Simulation summary

formula, space group, functional, remark, B/G ratio, v_l [km/s], shear wave velocity [km/s], average sound speed v_avg [km/s], T_Debye [K], minimum phonon thermal conductivity [W m⁻¹ K⁻¹]
GaCuIrNi, F-43m, r2SCAN meta-GGA, "metallic, and in good metals electrons carry most of the heat", 3.61, 4.85, 2.18, 2.46, 316, 0.95